Simulation summary

compound, symmetry, case, theory, remark, "log₁₀ ceq (dissolved He atoms per host atom, T = 100 °C)", "log₁₀ ceq (dissolved He atoms per host atom, T = 400 °C)", "log₁₀ ceq (dissolved He atoms per host atom, T = 800 °C)"
NiAl, Pm-3m, "interstitial He, under 1 bar of He, if no compound forms", PBEsol on rescaled r2SCAN geometries, not checked against measurements, -69.1, -40.7, -27.6